polar orthorhombic (Pca21) ZrO2 with Y on 6.25% of the cation sites and Ta on 6.25% of the cation sites, (001) film at -2% biaxial strain, one quasi-random Zr28Y2Ta2O64 cell, single domain, axis 1 the long one and 3 along the polarization as counted from fluorite
functional: PBEsol
remark: not checked against measurements
d33,f (clamped film, out-of-plane): -2.41 pm/V

wurtzite-structure GaN containing 8.33 at.% magnesium and 8.33 at.% zirconium relative to total cations, (0001) film at -2% biaxial strain, one quasi-random Ga40Mg4Zr4N48 cell, single domain
functional: PBEsol
remark: the same calculation in r2SCAN+rVV10 missed its lab check
d33,f (clamped film, out-of-plane): 2.65 pm/V

Mg-doped wurtzite ZnO with Mg on 50% of cation sites, (0001) film at +3% biaxial strain, one quasi-random Zn24Mg24O48 cell, single domain
functional: r2SCAN+rVV10
remark: this method missed its lab check
d33,f (clamped film, out-of-plane): 32.93 pm/V

polar orthorhombic Hf0.5Zr0.5O2 (space group 29) with cation-site Gd at 6.25% and compensating O vacancies on 1.56% of the O sublattice, (001) film at -3% biaxial strain, one quasi-random Hf15Zr15Gd2O63 cell, single domain, axis 1 the long one and 3 along the polarization as counted from fluorite
functional: LDA
remark: not checked against measurements; functionals disagree widely
d33,f (clamped film, out-of-plane): -2.45 pm/V

polar orthorhombic HfO2 (space group Pca2₁), (001) film at +3% biaxial strain, single domain, axis 1 the long one and 3 along the polarization as counted from fluorite
functional: PBEsol
remark: not checked against measurements
d33,f (clamped film, out-of-plane): -7.22 pm/V

polar orthorhombic HfO2 (space group 29) with cation-site Ca at 3.12% and compensating O vacancies on 1.56% of the O sublattice, (001) film at -2% biaxial strain, one quasi-random Hf31CaO63 cell, single domain, axis 1 the long one and 3 along the polarization as counted from fluorite
functional: PBEsol
remark: not checked against measurements
d33,f (clamped film, out-of-plane): -1.64 pm/V

wurtzite-structure GaN containing 16.7 at.% zinc and 16.7 at.% silicon relative to total cations, (0001) film at -2% biaxial strain, one quasi-random Ga32Zn8Si8N48 cell, single domain
functional: r2SCAN+rVV10
remark: this method missed its lab check
d33,f (clamped film, out-of-plane): 1.18 pm/V

wurtzite-structure AlN containing 16.7 at.% calcium and 16.7 at.% titanium relative to total cations, (0001) film at +2% biaxial strain, one quasi-random Al32Ca8Ti8N48 cell, single domain
functional: LDA
remark: the same calculation in r2SCAN+rVV10 missed its lab check
d33,f (clamped film, out-of-plane): 12.06 pm/V

polar orthorhombic HfO2 (space group 29) with cation-site Sc at 6.25% and compensating O vacancies on 1.56% of the O sublattice, (111) film at +1% biaxial strain, one quasi-random Hf30Sc2O63 cell, single domain, axis 1 the long one and 3 along the polarization as counted from fluorite
functional: PBEsol
remark: not checked against measurements
d33,f (clamped film, out-of-plane): -0.69 pm/V

polar orthorhombic (Pca21) Hf0.5Zr0.5O2 with Ce on 12.5% of the cation sites, (001) film at -2% biaxial strain, one quasi-random Hf14Zr14Ce4O64 cell, single domain, axis 1 the long one and 3 along the polarization as counted from fluorite
functional: PBEsol
remark: not checked against measurements
d33,f (clamped film, out-of-plane): -2.12 pm/V

B4-type AlN with 50% of its cation sites occupied by Sc, columnar dopant ordering along the c axis, stress-free, Al24Sc24N48 cell, single domain
functional: r2SCAN
remark: functionals disagree widely
clamped-film piezoelectric coefficient d33,f along c: 22.82 pm/V

wurtzite-structure AlN containing 8.33 at.% zinc and 8.33 at.% titanium relative to total cations, (0001) film at -3% biaxial strain, one quasi-random Al40Zn4Ti4N48 cell, single domain
functional: LDA
remark: the same calculation in r2SCAN+rVV10 missed its lab check
d33,f (clamped film, out-of-plane): 2.98 pm/V

B-doped wurtzite Al0.75Sc0.25N with B on 8.33% of cation sites, (0001) film at +3% biaxial strain, one quasi-random Al32Sc12B4N48 cell, single domain
functional: r2SCAN
remark: the same calculation in r2SCAN+rVV10 missed its lab check
d33,f (clamped film, out-of-plane): 16.95 pm/V

orthorhombic (oIII, Pca2_1) Hf0.5Zr0.5O2 with 1.56% of its oxygen sites left vacant without charge compensation, (001) film at 0% biaxial strain, one quasi-random Hf16Zr16O63 cell, single domain, axis 1 the long one and 3 along the polarization as counted from fluorite
functional: LDA
remark: not checked against measurements
d33,f (clamped film, out-of-plane): -4.92 pm/V

La-doped wurtzite GaN with La on 8.33% of cation sites, (0001) film at +3% biaxial strain, one quasi-random Ga44La4N48 cell, single domain
functional: r2SCAN+rVV10
remark: this method missed its lab check
d33,f (clamped film, out-of-plane): 4.33 pm/V

wurtzite AlN with Ca on 16.7% of the cation sites and Si on 16.7% of the cation sites, (0001) film at 0% biaxial strain, one quasi-random Al32Ca8Si8N48 cell, single domain
functional: LDA
remark: the same calculation in r2SCAN+rVV10 missed its lab check
d33,f (clamped film, out-of-plane): 4.54 pm/V

wurtzite ZnO with Ca on 25% of the cation sites, (0001) film at -3% biaxial strain, one quasi-random Zn36Ca12O48 cell, single domain
functional: r2SCAN+rVV10
remark: this method missed its lab check
d33,f (clamped film, out-of-plane): 6.86 pm/V

polar orthorhombic Hf0.5Zr0.5O2 (space group 29) with cation-site La at 6.25% and compensating O vacancies on 1.56% of the O sublattice, (111) film at 0% biaxial strain, one quasi-random Hf15Zr15La2O63 cell, single domain, axis 1 the long one and 3 along the polarization as counted from fluorite
functional: LDA
remark: not checked against measurements
d33,f (clamped film, out-of-plane): -2.70 pm/V

wurtzite GaN with Mg on 8.33% of the cation sites and Si on 8.33% of the cation sites, (0001) film at -2% biaxial strain, one quasi-random Ga40Mg4Si4N48 cell, single domain
functional: PBEsol
remark: the same calculation in r2SCAN+rVV10 missed its lab check
d33,f (clamped film, out-of-plane): 1.36 pm/V

polar orthorhombic Hf0.5Zr0.5O2 (space group 29) with cation-site Ba at 3.12% and compensating O vacancies on 1.56% of the O sublattice, (111) film at -3% biaxial strain, one quasi-random Zr16Hf15BaO63 cell, single domain, axis 1 the long one and 3 along the polarization as counted from fluorite
functional: r2SCAN
remark: not checked against measurements
d33,f (clamped film, out-of-plane): -5.43 pm/V

Ce-substituted Pca2₁ HfO2, 6.25% of cation sites, (111) film at +1% biaxial strain, one quasi-random Hf30Ce2O64 cell, single domain, axis 1 the long one and 3 along the polarization as counted from fluorite
functional: r2SCAN+rVV10
remark: not checked against measurements
d33,f (clamped film, out-of-plane): -1.91 pm/V

polar orthorhombic (Pca21) Hf0.5Zr0.5O2 with Gd on 12.5% of the cation sites and Nb on 12.5% of the cation sites, stress-free, one quasi-random Hf12Zr12Gd4Nb4O64 cell, single domain, axis 1 the long one and 3 along the polarization as counted from fluorite
functional: LDA
remark: not checked against measurements
clamped-film piezoelectric coefficient d33,f along c: -5.69 pm/V

Ce-substituted Pca2₁ Hf0.5Zr0.5O2, 6.25% of cation sites, (001) film at +1% biaxial strain, one quasi-random Hf15Zr15Ce2O64 cell, single domain, axis 1 the long one and 3 along the polarization as counted from fluorite
functional: PBEsol
remark: not checked against measurements
d33,f (clamped film, out-of-plane): -5.20 pm/V

Hf-doped wurtzite Al0.75Sc0.25N with Hf on 6.25% of cation sites and charge-compensating vacancies on 2.08% of cation sites, (0001) film at -1% biaxial strain, one quasi-random Al32Sc12Hf3N48 cell, single domain
functional: r2SCAN+rVV10
remark: this method missed its lab check
d33,f (clamped film, out-of-plane): 10.81 pm/V